Mg6WSeO12 [R-3] was studied in DFT-PBE (remark: doubtful: it includes the strain energy of another functional's geometry), where its ΔHf equals -2.21 eV per atom.
Al2Ga2InN5 [R3m, rhombohedral] was studied in PET-OMat-S (machine-learned potential), where its ΔHf equals -0.71 eV per atom.
InSc3Y2N6 [C2/m, monoclinic] was studied in DFT-PBE, where its ΔHf equals -1.41 eV per atom.
Within DFT (r2SCAN), ordered HgS0.75Se0.25 [P3m1, trigonal] is found to have a ΔHf of -0.23 eV per atom.